First-principles data

ErMgZn2 in Fm-3m, No. 225 | DFT (r2SCAN) | volume 19.0 Å³/atom